DFT (r2SCAN) predicts that Co2Ag3Al2 (space group C2/m, #12) has a minimum first-shell distance around Ag of 2.635 Å and a longest Ag–neighbour distance in the first coordination sphere of 3.024 Å.